DFT results

Crystal; Space group; Functional; Computed E_g [eV]
TaNb4N5; P-6m2, #187; DFT (LDA); 0.00